Task: estimate the DFT-HSE06 result for Mo_{Al} in wurtzite aluminum nitride (P63mc) (charge -1, spin 2, about C1 symmetry, nucleus: Al with 4 N at 1.86 to 1.91 Å, 3.17 Å from the atom with the most spin) (remark: the isotropic part lacks core polarization).
Answer: principal ²⁷Al hyperfine coupling of smallest magnitude 5.84 MHz, intermediate-magnitude principal component of A(²⁷Al) 6.25 MHz and largest-magnitude principal value of the ²⁷Al hyperfine tensor 7.57 MHz